{"formula": "V2NbSe6", "sg": "C2/m", "xc": "r²SCAN+rVV10", "size of the V NMR quadrupolar coupling CQ [MHz]": 3.73, "highest zero-field quadrupole resonance frequency of the V nuclei [MHz]": 0.738}
{"formula": "KCsSiSe2S", "sg": "C2/m", "xc": "r²SCAN+rVV10", "size of the K NMR quadrupolar coupling CQ [MHz]": 1.20, "highest zero-field quadrupole resonance frequency of the K nuclei [MHz]": 0.617, "Vzz at the Si nucleus [×10²¹ V/m²]": -2.89, "EFG asymmetry parameter η at the Si site": 0.84, "Vzz at the S nucleus [×10²¹ V/m²]": -12.1, "EFG asymmetry parameter η at the S site": 0.58}
{"formula": "La2Pd4Au2Ge", "sg": "I4/mmm", "xc": "r²SCAN", "size of the Pd NMR quadrupolar coupling CQ [MHz]": 123, "highest zero-field quadrupole resonance frequency of the Pd nuclei [MHz]": 36.8, "Vzz at the Ge nucleus [×10²¹ V/m²]": 10.9, "EFG asymmetry parameter η at the Ge site": 0.00, "size of the Ge NMR quadrupolar coupling CQ [MHz]": 51.7, "highest zero-field quadrupole resonance frequency of the Ge nuclei [MHz]": 8.61}
{"formula": "CaLaMg2Ni", "sg": "P4/mmm", "xc": "r²SCAN", "size of the La NMR quadrupolar coupling CQ [MHz]": 30.4, "highest zero-field quadrupole resonance frequency of the La nuclei [MHz]": 6.51, "Vzz at the Mg nucleus [×10²¹ V/m²]": -2.90, "EFG asymmetry parameter η at the Mg site": 0.30, "size of the Mg NMR quadrupolar coupling CQ [MHz]": 14.0, "highest zero-field quadrupole resonance frequency of the Mg nuclei [MHz]": 4.11}
{"formula": "InCoMg4", "sg": "Immm", "xc": "r²SCAN", "size of the In NMR quadrupolar coupling CQ [MHz]": 124, "highest zero-field quadrupole resonance frequency of the In nuclei [MHz]": 20.0}
{"formula": "SrPdCuAs2", "sg": "P4/nmm", "xc": "r²SCAN", "size of the Cu NMR quadrupolar coupling CQ [MHz]": 2.62, "highest zero-field quadrupole resonance frequency of the Cu nuclei [MHz]": 1.31}
{"formula": "MgY8S4", "sg": "I4/m", "xc": "r²SCAN+rVV10", "size of the S NMR quadrupolar coupling CQ [MHz]": 1.12, "highest zero-field quadrupole resonance frequency of the S nuclei [MHz]": 0.563}
{"formula": "GaN2H6Cl3", "sg": "C2/m", "xc": "r²SCAN+rVV10", "size of the N NMR quadrupolar coupling CQ [MHz]": 1.59, "highest zero-field quadrupole resonance frequency of the N nuclei [MHz]": 1.24}
{"formula": "ZnNiTa", "sg": "Pmma", "xc": "r²SCAN", "size of the Ni NMR quadrupolar coupling CQ [MHz]": 7.91, "highest zero-field quadrupole resonance frequency of the Ni nuclei [MHz]": 4.18, "Vzz at the Zn nucleus [×10²¹ V/m²]": 5.27, "EFG asymmetry parameter η at the Zn site": 0.62, "size of the Zn NMR quadrupolar coupling CQ [MHz]": 15.5, "highest zero-field quadrupole resonance frequency of the Zn nuclei [MHz]": 4.38}
{"formula": "MoHfSr2O6", "sg": "P2_1/c", "xc": "r²SCAN+U", "size of the Hf NMR quadrupolar coupling CQ [MHz]": 1009, "highest zero-field quadrupole resonance frequency of the Hf nuclei [MHz]": 211, "Vzz at the Mo nucleus [×10²¹ V/m²]": -12.4, "EFG asymmetry parameter η at the Mo site": 0.18, "size of the Mo NMR quadrupolar coupling CQ [MHz]": 6.59, "highest zero-field quadrupole resonance frequency of the Mo nuclei [MHz]": 1.96}
{"formula": "Sr2CrPt3As4", "sg": "P-4m2", "xc": "r²SCAN", "size of the Cr NMR quadrupolar coupling CQ [MHz]": 5.16, "highest zero-field quadrupole resonance frequency of the Cr nuclei [MHz]": 2.94}
{"formula": "MoMgB4", "sg": "Immm", "xc": "r²SCAN", "size of the Mo NMR quadrupolar coupling CQ [MHz]": 2.12, "highest zero-field quadrupole resonance frequency of the Mo nuclei [MHz]": 0.561, "Vzz at the B nucleus [×10²¹ V/m²]": 0.92, "EFG asymmetry parameter η at the B site": 0.94, "size of the B NMR quadrupolar coupling CQ [MHz]": 0.898, "highest zero-field quadrupole resonance frequency of the B nuclei [MHz]": 0.511}